* Hf₂PtNiSn₂ (R3m, #160): DFT-PBEsol theoretical density 11.95 g/cm3, average nearest-neighbor distance ⟨dNN⟩ 2.631 angstrom, unit-cell edge length a 4.368 angstrom, mean radius of the first coordination shell around the hafnium site 2.832 angstrom
* Ca₅ZnO₆ (P6̄m2, #187): GLLB-SC calculated minimum direct energy gap 4.891 eV
* NaLiS₂ (P3m1, #156), +0.5% isotropic strain within the (0001) plane: PET-OMat-S (machine-learned potential) V/N 20 A^3/atom
* Li₄TiCO₆ (C2, #5): DFT-PBEsol V/N 10 A^3/atom
* LiW₆Se₈ (R3̄, #148): PET-OMAD-S (machine-learned potential) formation enthalpy -0.5 eV/atom
* InGa4AlN6 (Cm): DFT (LDA) minimum first-shell coordination distance d_min of In 2.082 angstrom, longest In bond length in the first coordination shell 2.105 angstrom
* HfSiC₂ (P6₃mc, #186): GW (G0W0@PBE) calculated minimum direct energy gap 1.452 eV
* InAl2N3 (Cc), -1.5% biaxial strain in the (010) plane: PBE0@PBE calculated energy gap 4.0 eV